PBEsol run on TiMoBe4 [P63/mmc] finished: compression modulus = 164 GPa
r2SCAN+rVV10 run on Ni2Cr2Se5 [P3] finished: ΔE_f = -0.61 eV atom⁻¹
r2SCAN run on FePd6AlB [P4] finished: ΔE_f = -0.38 eV atom⁻¹
r2SCAN run on Co3Pd [P63/mmc] finished: ΔE_f = 0.01 eV atom⁻¹
r2SCAN+rVV10 run on Ta5O7 [P4/mmm] finished: total magnetic moment per atom = 0.00 μB/atom
r2SCAN+rVV10 fit to orders run on KCrTeSe [F-43m] finished: spin-wave bandwidth (total-energy mapping method) = 118 meV, Curie-Weiss temperature from energy mapping = 513 K, T_C^MFA (total-energy mapping) = 513 K, magnon stiffness by total-energy mapping analysis = 243 meV Å²
r2SCAN+rVV10 run on Bi2Cu2O5 [C2/m] finished: ΔE_f = -1.00 eV atom⁻¹
HSE06 run on ZrSnN2 [R3m] finished: calculated bandgap = 1.45 eV
r2SCAN+U run on CuCoO2 [Pca21] finished: density ρ = 4.64 g cm⁻³, formation energy ΔE_cp relative to the most competing phases = 243 meV atom⁻¹, DOS(E_F) = 0.24 per eV per atom
r2SCAN+U run on Lu2CuFeO5 [R3m] finished: density ρ = 7.67 g cm⁻³, formation energy ΔE_cp relative to the most competing phases = 40 meV atom⁻¹
r2SCAN run on (20-21) hexagonal FeGe surface finished: work function φ = 4.52 eV
r2SCAN+rVV10 run on RuSF2 [Pc] finished: ΔE_f = -1.45 eV atom⁻¹
r2SCAN run on Sc6Ga2N [Fm-3m] finished: modulus of rigidity (G) = 48 GPa, E = 120 GPa
r2SCAN run on ScNi [Cmcm] finished: ΔE_f = -0.44 eV atom⁻¹; vs experiment: ScNi (phase not stated): formation enthalpy -89.3 kJ/mol (298 K, high temperature calorimetry)
r2SCAN run on Ba2InNbO6 [Fm-3m] finished: total magnetic moment per atom = 0.00 μB/atom
r2SCAN run on Mn2CoIr [P4/mmm] finished: ΔE_f = -0.30 eV atom⁻¹